Q: What does GGA-PBEsol give for ordered Cd0.25Zn0.75Te0.5Se0.5 (Amm2, orthorhombic)?
A: The hole mass (harmonic mean over directions) is 0.180 m_e, the shear modulus (Hill average) is 21.95 GPa, the Young's modulus (Hill average) is 57.88 GPa, the highest zone-centre vibration of the computed cell is 192.7 cm⁻¹, the Poisson's ratio (Hill average) is 0.319 and the longitudinal speed of sound in a polycrystal is 3.818 km/s.